{"compound": "PbTiO₃/KTaₓNb₁₋ₓO₃ (x = 0.5) interface on SrTiO₃(001)", "method": "a dielectric-dependent hybrid with spin–orbit coupling", "remark": "this method failed a lab check: barrier for electrons", "electron barrier from the first layer into the second [eV]": -0.244}
{"compound": "AlSb/In₀.₈₇₅Ga₀.₁₂₅As₀.₈₇₅Sb₀.₁₂₅ interface on GaSb(001)", "method": "HSE06 with spin–orbit coupling", "electron barrier from the first layer into the second [eV]": -1.366, "hole barrier from the first layer into the second [eV]": 0.052, "calculated first layer's gap [eV]": 1.456, "calculated second layer's gap [eV]": 0.143}
{"compound": "Ge/Si₁₋ₓSnₓ (x = 0.09375) interface on Si(001)", "method": "HSE06 with spin–orbit coupling", "electron barrier from the first layer into the second [eV]": -0.429, "calculated first layer's gap [eV]": 0.455, "calculated second layer's gap [eV]": 0.693}
{"compound": "Al0.6875Ga0.3125As0.75P0.25/In0.1875Ga0.8125As0.6875P0.3125 on GaAs(001)", "method": "HSE06 with spin–orbit coupling", "electron barrier from the first layer into the second [eV]": -0.151, "hole barrier from the first layer into the second [eV]": -0.375, "calculated first layer's gap [eV]": 1.913, "calculated second layer's gap [eV]": 1.386}
{"compound": "InₓGa₁₋ₓSb (x = 0.6875)/InₓAl₁₋ₓSb (x = 0.5) interface on In₀.₆₈₇₅Ga₀.₃₁₂₅Sb(001)", "method": "HSE06 with spin–orbit coupling", "electron barrier from the first layer into the second [eV]": 0.612, "hole barrier from the first layer into the second [eV]": 0.207, "calculated first layer's gap [eV]": 0.096, "calculated second layer's gap [eV]": 0.916}
{"compound": "Si₁₋ₓGeₓ (x = 0.6875)/Si interface on Si₀.₅Ge₀.₅(001)", "method": "HSE06 with spin–orbit coupling", "electron barrier from the first layer into the second [eV]": -0.557, "hole barrier from the first layer into the second [eV]": 0.458, "calculated first layer's gap [eV]": 0.892, "calculated second layer's gap [eV]": 0.793}
{"compound": "InₓGa₁₋ₓP (x = 0.375)/In₀.₀₆₂₅Al₀.₃₇₅Ga₀.₅₆₂₅As interface on GaAs(001)", "method": "HSE06 with spin–orbit coupling", "electron barrier from the first layer into the second [eV]": 0.045, "hole barrier from the first layer into the second [eV]": -0.257, "calculated first layer's gap [eV]": 1.951, "calculated second layer's gap [eV]": 1.739}
{"compound": "AlAs₁₋ₓPₓ (x = 0.6875)/GaP interface on GaP(001)", "method": "HSE06 with spin–orbit coupling", "electron barrier from the first layer into the second [eV]": 0.595, "hole barrier from the first layer into the second [eV]": -0.319, "calculated first layer's gap [eV]": 1.942, "calculated second layer's gap [eV]": 2.218}